DFT results

Calculations on HF$_{2}$⁻-induced splitting of Si(OSiH$_{3}$)(OH)$_{2}$-OSiH$_{3}$ (SiO$_{2}$ model cluster) at its Si–O bond under aqueous conditions (4 extra explicit H2O, [etchant] = 1 M, associative pathway) with LC-ωPBE-D3(BJ)/SMD//B3LYP-D4 (remark: this method missed its lab check) yield a product-complex free energy at 25 °C, referenced to the free reactants of 23.9 kJ mol⁻¹. With ωB97M-V/C-PCM//B3LYP-D4, we obtain for the aqueous cleavage of the Sc-O bond of Sc(OH)F(H2O)-OSc(OH)2(H2O) (a cluster model of Sc2O3) by H3PO4 (3 further explicit waters, etchant at 1 mol/L, a path on which the metal first binds the new group) (remark: this method missed its lab check; includes the metal's uptake of water; the metal may hold too few waters; forms with a further bridge, which can be much lower, were left out) a product-complex free energy at 25 °C, referenced to the free reactants of -127.4 kJ mol⁻¹.